LaTeF (P-6m2)
functional: r²SCAN
bulk elastic modulus: 71 GPa

AgCu (P4/mmm)
functional: AM05
bulk elastic modulus: 135 GPa

PtTiGe (P63mc)
functional: PET-OMAD-S (machine-learned potential)
bulk elastic modulus: 148 GPa

AgGaSnO4 (I-4)
functional: SevenNet-0 (machine-learned potential)
bulk elastic modulus: 54 GPa

Zn2PdHf (F-43m)
functional: HSE12
bulk elastic modulus: 133 GPa

Al2CuRu (Cm)
functional: GGA-PBEsol
bulk elastic modulus: 161 GPa

Ti6CdCu2 (Fmmm)
functional: MACE-MPA-0 (machine-learned potential)
bulk elastic modulus: 118 GPa

Sc3LuC2F4 (Cm)
functional: HSE06+D3(BJ)
bulk elastic modulus: 69 GPa

Zr2GeN (P63/mmc)
functional: GGA-PBEsol
bulk elastic modulus: 169 GPa

SnAgCl3 (P1)
functional: GGA-PBEsol
bulk elastic modulus: 14 GPa

Cd2ZnMg3Cl6 (C2/m)
functional: PET-OMat-S (machine-learned potential)
bulk elastic modulus: 5 GPa

AgAuSr2 (P4/mmm)
functional: GGA-PBEsol
bulk elastic modulus: 39 GPa

InLa7 (Fm-3m)
functional: HISS
bulk elastic modulus: 28 GPa

B2CS (I-42d)
functional: GGA-PBEsol
bulk elastic modulus: 222 GPa

SnMnIn (P4/nmm)
functional: HSE
bulk elastic modulus: 48 GPa

PdNb (P4/nmm)
functional: HSE
bulk elastic modulus: 204 GPa

KInH2 (Cmcm)
functional: SG4
bulk elastic modulus: 16 GPa

Mn3Si (P63/mmc)
functional: GGA-PBEsol
remark: not the ground state
bulk elastic modulus: 197 GPa

Cu4CaP2 (R-3m)
functional: PET-OMAD-S (machine-learned potential)
bulk elastic modulus: 98 GPa

NiZrTi2 (P4/mmm)
functional: GGA-PBEsol
bulk elastic modulus: 130 GPa

Ir4ZrMg3 (Im-3m)
functional: PET-OMat-S (machine-learned potential)
bulk elastic modulus: 160 GPa

ordered Mg0.5Zn0.5GeAs2 (Pc)
functional: PET-OMat-S (machine-learned potential)
bulk elastic modulus: 53 GPa

ordered Sc0.25Ga0.25Al0.5N (Pmm2)
functional: vdW-DF2
bulk elastic modulus: 156 GPa

Ag2CdGeTe4 (I-42m)
functional: DFT-LDA
bulk elastic modulus: 52 GPa